Computed values

[PBEsol] Rh2PdAl [I4/mmm]: bulk modulus = 224 GPa
[HSE06] BaAu2Al3 [P6/mmm]: density of states within about 0.2 eV of the Fermi level = 0.312 states/eV per atom
[r2SCAN+SOC] TaSn2 [I4/mcm]: density of states within about 0.4 eV of the Fermi level = 0.510 states/eV per atom
[B3LYP] RbRhTe2 [P-3m1]: calculated smallest direct gap = 1.986 eV